Li26YAu27 (space group Pm-3m, #221) / DFT-r2SCAN / total magnetic moment per atom: 0.0 Bohr magnetons per atom
NaCl-type yttrium monoarsenide / DFT-r2SCAN / total magnetic moment per atom: 0.0 Bohr magnetons per atom
ditantalum pentoxide (space group C2/m, #12) / DFT-r2SCAN / total magnetic moment per atom: 0.0 Bohr magnetons per atom
cupric molybdate (space group Cmcm, #63) / DFT-r2SCAN / total magnetic moment per atom: 0.0 Bohr magnetons per atom
LiSrAl2N3 (space group C2/m) / DFT-HSE06 / total magnetic moment per atom: 0.0 Bohr magnetons per atom
Ti3Sn2B4 (space group P-3m1, #164) / DFT-PBEsol / total magnetic moment per atom: 0.0 Bohr magnetons per atom
NbW2Se2S3Cl (space group R3m, #160) / r2SCAN+rVV10 / total magnetic moment per atom: 0.0 Bohr magnetons per atom
Y3CuSiSe7 (space group P63, #173) / DFT-HSE06 / total magnetic moment per atom: 0.0 Bohr magnetons per atom
Gd7Ti5O20 (space group P1, #1) / DFT-r2SCAN (remark: the magnetic order is undecided) / total magnetic moment per atom: 0.2 Bohr magnetons per atom
Pt3Ga2Si4 (space group P-3m1, #164) / DFT-r2SCAN / total magnetic moment per atom: 0.0 Bohr magnetons per atom
Co4Ge3As (space group P-1) / DFT-r2SCAN / total magnetic moment per atom: 0.0 Bohr magnetons per atom
KLaTiOF6 (space group P21, #4) / DFT-r2SCAN / total magnetic moment per atom: 0.0 Bohr magnetons per atom
Cu2BeGeSe4 (space group I-4, #82) / r2SCAN+rVV10 / total magnetic moment per atom: 0.0 Bohr magnetons per atom
berlinite (AlPO4) (space group P3121) / r2SCAN+rVV10 / total magnetic moment per atom: 0.0 Bohr magnetons per atom
Th2GeSi3 (space group Imm2) / DFT-HSE06 / total magnetic moment per atom: 0.0 Bohr magnetons per atom
NiAg4Sn4 (space group P-6m2, #187) / DFT-r2SCAN / total magnetic moment per atom: 0.0 Bohr magnetons per atom